Calculated properties

Co2GeO4 in Fd-3m, neutral Co-on-Ge antisite, 28-atom cell by DFT-PBEsol → DOS within ~0.4 eV of EF 0.753 states/eV per atom, spin polarization near the Fermi level -71.93 %, M_tot per cell 28.54 Bohr magnetons, maximum site-projected spin moment 2.505 Bohr magnetons
ordered In0.5Ga0.375Al0.125As in Pm, No. 6 by SOGGA → computed highest occupied to lowest unoccupied eigenvalue gap 0.000 eV
ClHIK in Pm, No. 6, V_{Cl}[0], periodic cell with 32 atoms by DFT (r2SCAN) → computed largest spacing between adjacent energy levels near the Fermi level 2.498 eV, computed highest occupied to lowest unoccupied eigenvalue gap 2.498 eV
(0 1 0) AsGa3NSb surface in Imm2, No. 44, 9.8 Å slab by DFT-PBEsol → DOS within ~0.2 eV of EF 0.185 states/eV per atom